Calculated properties

With r²SCAN, we obtain for the (10-10) face of Mg3Y3Cu2Ga (P-62m, no. 189) (film thickness 6.4 Å) an electronic density of states near the Fermi level (within about 0.2 eV) of 0.933 states/eV per atom.
Calculations on a neutral W-site vacancy (VW) in TaWSi (Pnma, no. 62) (cell size N_atoms = 24) with HSE yield an electronic density of states near the Fermi level (within about 0.4 eV) of 0.382 states/eV per atom.
With r²SCAN, we obtain for the (110) face of Sc5Sb4S (I4/mmm, no. 139) (film thickness 11.4 Å) a work function Φ of 4.03 eV.
Calculations on Nb3Mo2CrC6 (C2/m, no. 12) with HSE yield a calculated band gap of 0.00 eV.